First-principles data

Formula  Space group  Case  Method  Result
W4MoC5  Cm  at 5 GPa  DFT-r2SCAN  near-Fermi-level density of states (DOS, window half-width ≈ 0.2 eV) 0.146 states/eV per atom
Zr3Mg  Pm-3n  -  DFT-PBEsol  lowest zone-centre optic mode frequency (negative when imaginary) 82.10 cm-1
Sr2AsF  P4/mmm  -1% biaxial strain in the (001) plane  DFT-PBEsol  E_strained − E_unstrained 2.615 meV per atom; mean in-plane stress σ_∥ (positive = tensile) -1.546 GPa
SiC5  P3m1  -  DFT-r2SCAN  average volume per atom 7.2 A^3/atom